Computed values

crystal & case & functional & remark & C_Q(¹⁷O) [MHz] & quadrupole asymmetry parameter η \\
\hline
InGaZnO4 (amorphous, low density, 5.53 g/cm³) & O atom (bonded to 3 In and 1 Ga; 3.91 Å from the defect) at interstitial H (charge +1; as a hydroxyl; nearest metals Zn at 2.5 Å, Ga at 2.7 Å, In at 2.8 Å, Zn at 2.9 Å and Zn at 3.0 Å) & r²SCAN & such values missed their lab check; a learned potential made the glass & -1.72 & 0.50 \\